{"compound": "a free-standing (110) film of 6 cation layers cut from tetragonal (P42/nmc) ZrO2", "system": "indexed on a 3.6 × 3.6 × 5.2 Å cell, with 1 × (3 O replaced by 2 N) on each face per 26 Å² cell", "method": "r²SCAN+rVV10", "remark": "not checked against measurements; it may have no barrier to the lower form; only metastable", "expansion (+) or contraction (−) of the 1–2 cation layer spacing relative to bulk (numbering starts at the outermost layer, both faces averaged) [%]": -2.3, "expansion (+) or contraction (−) of the 2–3 cation layer spacing relative to bulk (numbering starts at the outermost layer, both faces averaged) [%]": 0.3, "expansion (+) or contraction (−) of the 3–4 cation layer spacing relative to bulk (numbering starts at the outermost layer, both faces averaged) [%]": -1.0}